Calculated properties

1. Rb2SnTe2 (space group Cmc21): r²SCAN+rVV10 average volume of rubidium atoms by Bader partitioning 30.3 Å^3, average volume of tin atoms by Bader partitioning 35.4 Å^3, average volume of tellurium atoms by Bader partitioning 55.4 Å^3
2. TaVO5 (space group P21/c): DFT-r2SCAN average volume of tantalum atoms by Bader partitioning 9.1 Å^3, average volume of vanadium atoms by Bader partitioning 7.8 Å^3, average volume of oxygen atoms by Bader partitioning 17.2 Å^3
3. SrGaSi (space group Pmmm): DFT-r2SCAN average volume of strontium atoms by Bader partitioning 20.1 Å^3, average volume of gallium atoms by Bader partitioning 24.8 Å^3, average volume of silicon atoms by Bader partitioning 26.8 Å^3
4. ZrCuGa2 (space group P4/mmm): DFT-r2SCAN average volume of zirconium atoms by Bader partitioning 14.2 Å^3, average volume of copper atoms by Bader partitioning 15.2 Å^3, average volume of gallium atoms by Bader partitioning 17.3 Å^3
5. CaPdAl (space group Pnma): DFT-r2SCAN average volume of calcium atoms by Bader partitioning 13.8 Å^3, average volume of palladium atoms by Bader partitioning 32.6 Å^3, average volume of aluminum atoms by Bader partitioning 14.5 Å^3
6. Au2AgAl (space group I4/mmm): DFT-r2SCAN average volume of gold atoms by Bader partitioning 21.7 Å^3, average volume of silver atoms by Bader partitioning 15.2 Å^3, average volume of aluminum atoms by Bader partitioning 8.3 Å^3
7. Y2InGe2 (space group P4/mbm): DFT-r2SCAN average volume of yttrium atoms by Bader partitioning 16.8 Å^3, average volume of indium atoms by Bader partitioning 27.9 Å^3, average volume of germanium atoms by Bader partitioning 26.3 Å^3
8. half-Heusler GdPtBi: r²SCAN+rVV10 average volume of gadolinium atoms by Bader partitioning 18.2 Å^3, average volume of platinum atoms by Bader partitioning 27.0 Å^3, average volume of bismuth atoms by Bader partitioning 30.4 Å^3
9. Mg2RhZn (space group Cmcm): DFT-r2SCAN average volume of magnesium atoms by Bader partitioning 6.4 Å^3, average volume of rhodium atoms by Bader partitioning 34.5 Å^3, average volume of zinc atoms by Bader partitioning 18.9 Å^3
10. Nb2Fe3Zn (space group P63/mmc): DFT-r2SCAN average volume of niobium atoms by Bader partitioning 15.2 Å^3, average volume of iron atoms by Bader partitioning 13.0 Å^3, average volume of zinc atoms by Bader partitioning 13.0 Å^3
11. Lu3NiGa5 (space group P-62m): DFT-r2SCAN average volume of lutetium atoms by Bader partitioning 15.2 Å^3, average volume of nickel atoms by Bader partitioning 16.6 Å^3, average volume of gallium atoms by Bader partitioning 19.9 Å^3
12. Ta3Cr (space group Immm): DFT-r2SCAN average volume of tantalum atoms by Bader partitioning 17.3 Å^3, average volume of chromium atoms by Bader partitioning 13.8 Å^3
13. Rb3SbS3 (space group P213): r²SCAN+rVV10 average volume of rubidium atoms by Bader partitioning 28.8 Å^3, average volume of antimony atoms by Bader partitioning 32.3 Å^3, average volume of sulfur atoms by Bader partitioning 38.1 Å^3
14. NiCoS4 (space group P2/m): r²SCAN+rVV10 average volume of nickel atoms by Bader partitioning 9.2 Å^3, average volume of cobalt atoms by Bader partitioning 8.9 Å^3, average volume of sulfur atoms by Bader partitioning 18.1 Å^3
15. Sr2IrZn (space group Amm2): DFT-r2SCAN average volume of strontium atoms by Bader partitioning 22.0 Å^3, average volume of iridium atoms by Bader partitioning 39.6 Å^3, average volume of zinc atoms by Bader partitioning 27.7 Å^3
16. Li3Fe2(AsO4)3 (space group P21/c): r²SCAN+U average volume of lithium atoms by Bader partitioning 3.2 Å^3, average volume of iron atoms by Bader partitioning 7.7 Å^3, average volume of arsenic atoms by Bader partitioning 7.7 Å^3, average volume of oxygen atoms by Bader partitioning 15.6 Å^3
17. C8H2O4F4·2H2O (space group P21/c): r²SCAN+rVV10 average volume of carbon atoms by Bader partitioning 7.6 Å^3, average volume of hydrogen atoms by Bader partitioning 1.6 Å^3, average volume of oxygen atoms by Bader partitioning 16.5 Å^3, average volume of fluorine atoms by Bader partitioning 14.5 Å^3
18. AuGaS2 (space group R-3m): DFT-r2SCAN average volume of gold atoms by Bader partitioning 26.6 Å^3, average volume of gallium atoms by Bader partitioning 10.3 Å^3, average volume of sulfur atoms by Bader partitioning 21.9 Å^3
19. WFe4Ge (space group Imma): DFT-r2SCAN average volume of tungsten atoms by Bader partitioning 15.5 Å^3, average volume of iron atoms by Bader partitioning 11.4 Å^3, average volume of germanium atoms by Bader partitioning 15.0 Å^3
20. Cs3HTe (space group Pm-3m): r²SCAN+rVV10 average volume of cesium atoms by Bader partitioning 38.9 Å^3, average volume of hydrogen atoms by Bader partitioning 13.7 Å^3, average volume of tellurium atoms by Bader partitioning 66.2 Å^3
21. In6SnCl8 (space group R-3): r²SCAN+rVV10 average volume of indium atoms by Bader partitioning 31.9 Å^3, average volume of tin atoms by Bader partitioning 20.8 Å^3, average volume of chlorine atoms by Bader partitioning 30.8 Å^3
22. cubic cesium perchlorate: DFT-r2SCAN average volume of cesium atoms by Bader partitioning 36.5 Å^3, average volume of chlorine atoms by Bader partitioning 5.6 Å^3, average volume of oxygen atoms by Bader partitioning 17.4 Å^3
23. La2ZrTe5 (space group Pnma): r²SCAN+rVV10 average volume of lanthanum atoms by Bader partitioning 22.9 Å^3, average volume of zirconium atoms by Bader partitioning 15.3 Å^3, average volume of tellurium atoms by Bader partitioning 37.0 Å^3
24. C12H9FOS2 (space group P21): r²SCAN+rVV10 average volume of carbon atoms by Bader partitioning 10.5 Å^3, average volume of hydrogen atoms by Bader partitioning 6.3 Å^3, average volume of oxygen atoms by Bader partitioning 16.3 Å^3, average volume of sulfur atoms by Bader partitioning 24.1 Å^3, average volume of fluorine atoms by Bader partitioning 17.0 Å^3